r²SCAN+rVV10 gives a surface Ir atom (bonded to 9 Ir, and to F of the adsorbate; level with the adsorbate-free surface's top heavy atom; one of 3 alike) beside reacted SF6 (split into F3S (on Ir) and 3 × F (on Ir)) on bare Ir(111) (coverage 0.98 per nm²) (remark: other products may be lower) a shortest Ir–Ir bond length of 2.67 Å, an Ir-Ir bond length (max) of 2.76 Å and an Ir–F bond length to the adsorbate of 1.97 Å.